Simulation summary

LiSrTiH6 (F-43m) by WC (remark: doubtful: it includes the strain energy of another functional's geometry) → E_f -0.2 eV per atom
Be3Cd3SSe5 (P3m1) by WC → E_f -0.6 eV per atom
InGaAlP3 (P3m1) by PET-MAD-S 1.6 (machine-learned potential) → E_f -0.5 eV per atom
NiIr2PtSi4 (Pm) by r2SCAN → E_f -0.7 eV per atom
chalcopyrite silver gallium disulfide by WC (remark: doubtful: it includes the strain energy of another functional's geometry) → E_f -0.5 eV per atom [expt.: formation enthalpy -302.8 kJ/mol (298 K, EMF)]
RuHfPb2O6 (I4/m) by MACE-MPA-0 (machine-learned potential) → E_f -1.9 eV per atom
spinel tritin tetranitride by LDA (remark: doubtful: it includes the strain energy of another functional's geometry) → E_f -0.1 eV per atom
MnMo2Sc2Ge3 (Ibam) by PBE → E_f -0.4 eV per atom
Ga4Tl4SSe7 (P3m1) by MACE-MPA-0 (machine-learned potential) (remark: doubtful: it includes the strain energy of another functional's geometry) → E_f -0.3 eV per atom
AuCuSn2 (Pmma) by PBE+D3 (remark: doubtful: it includes the strain energy of another functional's geometry) → E_f -0.1 eV per atom
SnSiN2O (Cc) by SevenNet-0+D3(BJ) (machine-learned potential) → E_f -1.0 eV per atom
Sr4Mn5As5 (Amm2) by PBE → E_f -0.4 eV per atom
Lu4RuAuAg2 (R-3m) by PET-OMAD-S (machine-learned potential) → E_f -0.5 eV per atom
MnCoNi2B2 (Fmm2) by r2SCAN (remark: doubtful: it includes the strain energy of another functional's geometry) → E_f -0.2 eV per atom
CrCdSSe (R3m) by r2SCAN (remark: doubtful: it includes the strain energy of another functional's geometry) → E_f -0.7 eV per atom
ZnSnSSe (P3m1) by PBE → E_f -0.4 eV per atom